| Formula | Space group | System | Method | Remark | Result |
|---|---|---|---|---|---|
| IrMgNiSc | F-43m, #216 | - | r2SCAN meta-GGA | - | average DOS within approximately ±0.2 eV of the Fermi level 0.358 states/eV per atom; Fermi-surface average of vF 4.302 10⁵ m/s |
| CaFeGe2Mn | I-4m2, #119 | - | HSE12s | - | average DOS within approximately ±0.2 eV of the Fermi level 0.265 states/eV per atom; spin polarization ratio near the Fermi energy 20.80 %; max. atomic spin moment ms 3.945 μB |
| AgAlCoTi | P4mm, #99 | (110)-oriented surface, t_film = 4.0 Å | DFT (PBEsol) | doubtful | average DOS within approximately ±0.2 eV of the Fermi level 0.931 states/eV per atom |
| AgAu2CuSn2 | Immm, #71 | (001)-oriented surface, t_film = 6.8 Å | r2SCAN meta-GGA | doubtful | average DOS within approximately ±0.2 eV of the Fermi level 0.375 states/eV per atom |
| CoPPd | P4/nmm, #129 | (100)-oriented surface, t_film = 3.6 Å | DFT-LDA | doubtful | average DOS within approximately ±0.2 eV of the Fermi level 0.713 states/eV per atom |
| As3Y2Zr | I4/mmm, #139 | (110)-oriented surface, t_film = 11.3 Å | HSE06 hybrid DFT | - | average DOS within approximately ±0.2 eV of the Fermi level 0.243 states/eV per atom |
| La6PtZn5 | Cmmm | (010) surface, 7.8 Å film | DFT (PBEsol) | - | average DOS within approximately ±0.2 eV of the Fermi level 1.055 states/eV per atom |
| Mg2PtSn | P4/mmm, #123 | (110)-oriented surface, t_film = 4.4 Å | DFT-LDA | doubtful | average DOS within approximately ±0.2 eV of the Fermi level 0.323 states/eV per atom |
| AlCu4Ti2W | P21/m, #11 | (010)-oriented surface, t_film = 8.3 Å | HSE06 hybrid DFT | - | average DOS within approximately ±0.2 eV of the Fermi level 0.372 states/eV per atom |
| Cd2Sr | Imma, #74 | - | DFT (PBEsol) | - | average DOS within approximately ±0.2 eV of the Fermi level 0.679 states/eV per atom |
| Cr4W | I4/m, #87 | (110)-oriented surface, t_film = 4.6 Å | DFT (PBEsol) | - | average DOS within approximately ±0.2 eV of the Fermi level 1.216 states/eV per atom |
| FeIr4Ru | Pmmm, #47 | - | TASK | - | average DOS within approximately ±0.2 eV of the Fermi level 0.871 states/eV per atom; spin polarization ratio near the Fermi energy -5.38 %; max. atomic spin moment ms 3.209 μB |
| Ti4IrRh | P4/mmm | (101) surface, 8.7 Å film | SG4 | - | average DOS within approximately ±0.2 eV of the Fermi level 0.904 states/eV per atom |
| NiB (nickel monoboride) | I41/amd, #141 | (110)-oriented surface, t_film = 5.2 Å | DFT-LDA | - | average DOS within approximately ±0.2 eV of the Fermi level 0.455 states/eV per atom |
| Sn2Se3 (tin sesquiselenide) | R-3c, #167 | (10-11)-oriented surface, t_film = 8.7 Å | rMGGAC | doubtful: the run may have ended in a false, metastable or unconverged electronic or spin state | average DOS within approximately ±0.2 eV of the Fermi level 0.477 states/eV per atom |
| Ca3Ge2La | Pmc21, #26 | (110)-oriented surface, t_film = 8.5 Å | r2SCAN+D3(BJ)-ATM | - | average DOS within approximately ±0.2 eV of the Fermi level 0.406 states/eV per atom |
| NbS3SeW | P21/m, #11 | atomically thin sheet, 1-layer-thick film | rVV10 | - | average DOS within approximately ±0.2 eV of the Fermi level 0.470 states/eV per atom |
| AgMgPtZr | F-43m, #216 | (110)-oriented surface, t_film = 7.0 Å | DFT-LDA | - | average DOS within approximately ±0.2 eV of the Fermi level 0.733 states/eV per atom |
| Ag2AuLa6 | P-3m1, #164 | - | DFT-LDA | - | average DOS within approximately ±0.2 eV of the Fermi level 1.039 states/eV per atom |
| Ba2IrNiZn6 | R-3m | (10-10) surface, 7.6 Å film | optB88-vdW | - | average DOS within approximately ±0.2 eV of the Fermi level 0.444 states/eV per atom |
| Mo4NbW2 | Fmmm, #69 | (110)-oriented surface, t_film = 5.1 Å | r2SCAN meta-GGA | - | average DOS within approximately ±0.2 eV of the Fermi level 0.948 states/eV per atom |
| MoNbSe2Te2 | Cm, #8 | atomically thin sheet, 2L | LDA+SOC | - | average DOS within approximately ±0.2 eV of the Fermi level 0.729 states/eV per atom |
| BFeTa | P-62m, #189 | (10-10)-oriented surface, t_film = 20.5 Å | r2SCAN meta-GGA | doubtful: the cells may be in different spin or electronic states, so their differences needn't come from the stated change | average DOS within approximately ±0.2 eV of the Fermi level 0.586 states/eV per atom |
| Mg2NiY | - | (001)-cut slab, ~12 Å thick, indexed on the ordered crystal's axes, outermost Mg replaced by Cd | DFT (PBEsol) | - | average DOS within approximately ±0.2 eV of the Fermi level 0.565 states/eV per atom |
| Co3Zn | R-3m | (11-20) surface, 6.3 Å film | DFT (PBEsol) | - | average DOS within approximately ±0.2 eV of the Fermi level 1.033 states/eV per atom; spin polarization ratio near the Fermi energy -64.41 %; max. atomic spin moment ms 1.851 μB |
| AlAuTa2 | P4mm, #99 | (110)-oriented surface, t_film = 8.0 Å | HSE06 hybrid DFT | - | average DOS within approximately ±0.2 eV of the Fermi level 0.483 states/eV per atom |
| Ba2PtGa | R3m | (11-20) surface, 9.0 Å film | MVS | - | average DOS within approximately ±0.2 eV of the Fermi level 0.733 states/eV per atom |
| InRu3Sc2 | Cmmm, #65 | (100)-oriented surface, t_film = 4.4 Å | MS-B86bl | - | average DOS within approximately ±0.2 eV of the Fermi level 1.352 states/eV per atom |
| RhRu3 | Imm2, #44 | (100)-oriented surface, t_film = 4.0 Å | r2SCAN meta-GGA | - | average DOS within approximately ±0.2 eV of the Fermi level 1.628 states/eV per atom |
| InLi2Mg | Fm-3m, #225 | - | DFT (PBEsol) | - | average DOS within approximately ±0.2 eV of the Fermi level 0.303 states/eV per atom; Fermi-surface average of vF 9.999 10⁵ m/s |
| Ba4InZn2 | R-3m, #166 | (10-11)-oriented surface, t_film = 9.8 Å | r2SCAN meta-GGA | - | average DOS within approximately ±0.2 eV of the Fermi level 0.805 states/eV per atom |
| CuGeSr | P63/mmc, #194 | (11-20)-oriented surface, t_film = 6.2 Å | DFT (PBEsol) | - | average DOS within approximately ±0.2 eV of the Fermi level 0.787 states/eV per atom |